DFT results

According to WC, trigonal CrMo7N8 (space group #156) has a theoretical band gap of 0.00 eV.
At the hybrid DFT (HSE06) level, zinc-blende CdTe (space group F-43m) shows a theoretical band gap of 1.46 eV. In the lab, it shows a band gap of 1.5 eV (zinc blende).